harmonic transition-state theory on optB88-vdW//rev-vdW-DF2 run on cleavage of CCCCC* into CCC* and C2* on PtSi(011) terminated by Si (axis convention b < a < c) (remark: the same calculation in rev-vdW-DF2 missed its lab check on barriers; a much lower path may exist) finished: log10 of the forward rate constant in s⁻¹ at 200 °C = -14.2, log10 of the forward rate constant in s⁻¹ at 300 °C = -9.5, log10 of the forward rate constant in s⁻¹ at 400 °C = -6.1
harmonic transition-state theory on rev-vdW-DF2 run on Br loss from MoOBr4* to give MoOBr3* and Br* on the Si-terminated (10-11) facet of hexagonal-phase MoSi2 (remark: this method missed its lab check on barriers; the surface itself rearranges) finished: log10 of the forward rate constant in s⁻¹ at 200 °C = 11.9, log10 of the forward rate constant in s⁻¹ at 300 °C = 12.0, log10 of the forward rate constant in s⁻¹ at 400 °C = 12.1, log10 of the reverse rate constant in s⁻¹ at 300 °C, per site at unit coverages = 2.2, common logarithm of the reaction probability per molecule striking the surface from the gas at 300 °C = 0.0
harmonic transition-state theory on r2SCAN+rVV10//rev-vdW-DF2 run on the reaction Ti(NH3)Cl* → Ti(NH3)* + Cl* on N/Ti-terminated TiN(100) (remark: the same calculation in rev-vdW-DF2 missed its lab check on barriers) finished: log10 of the forward rate constant in s⁻¹ at 200 °C = -0.5, log10 of the forward rate constant in s⁻¹ at 300 °C = 2.0, log10 of the forward rate constant in s⁻¹ at 400 °C = 3.8
harmonic transition-state theory on r2SCAN+rVV10//rev-vdW-DF2 run on NH3* + I* → NH2* + HI* on the Mo/N-terminated β-Mo2N(001) surface (remark: the same calculation in rev-vdW-DF2 missed its lab check on barriers; the program warned about an electronic state) finished: 200 °C forward rate constant per site at unit coverages, log10(k/s⁻¹) = -12.7, 300 °C forward rate constant per site at unit coverages, log10(k/s⁻¹) = -8.3, 400 °C forward rate constant per site at unit coverages, log10(k/s⁻¹) = -5.2
harmonic transition-state theory on RPBE//rev-vdW-DF2 run on transfer of an acetylacetonate ligand from Ru(acac)(CO)2* to the Ru(10-15) surface, leaving Ru(CO)2*, acac: acetylacetonate (remark: the barrier may be far too high, as the path may not begin at the reactant's lowest pose; DFT didn't follow the whole path) finished: log10 of the forward rate constant in s⁻¹ at 200 °C = 6.0, log10 of the forward rate constant in s⁻¹ at 300 °C = 7.3, log10 of the forward rate constant in s⁻¹ at 400 °C = 8.2, log10 of the reverse rate constant in s⁻¹ at 300 °C, per site at unit coverages = 1.6
harmonic transition-state theory on rev-vdW-DF2 run on the reaction CH3CH2CHC* → CH3CHCHC* + H* on Al-terminated RuAl(100) (remark: this method missed its lab check on barriers) finished: log10 of the forward rate constant in s⁻¹ at 200 °C = 2.9, log10 of the forward rate constant in s⁻¹ at 300 °C = 4.6, log10 of the forward rate constant in s⁻¹ at 400 °C = 5.8, log10 of the reverse rate constant in s⁻¹ at 300 °C, per site at unit coverages = 3.4
harmonic transition-state theory on r2SCAN+rVV10//rev-vdW-DF2 run on CH2C(C)CH2* → CH2C(C)CH* + H* on Mo(111) (remark: the same calculation in rev-vdW-DF2 missed its lab check on barriers) finished: log10 of the forward rate constant in s⁻¹ at 200 °C = 8.7, log10 of the forward rate constant in s⁻¹ at 300 °C = 9.5, log10 of the forward rate constant in s⁻¹ at 400 °C = 10.1, log10 of the reverse rate constant in s⁻¹ at 300 °C, per site at unit coverages = 3.5
harmonic transition-state theory on rev-vdW-DF2 run on the reaction SiH3CH2CHCH2* → SiH2CH2CHCH2* + H* on Si-terminated IrSi(011) (axes b < a < c) (remark: this method missed its lab check on barriers; a pose with a barely broken bond is lower; it probably has a faster way to split) finished: log10 of the forward rate constant in s⁻¹ at 200 °C = 9.0, log10 of the forward rate constant in s⁻¹ at 300 °C = 9.5, log10 of the forward rate constant in s⁻¹ at 400 °C = 9.8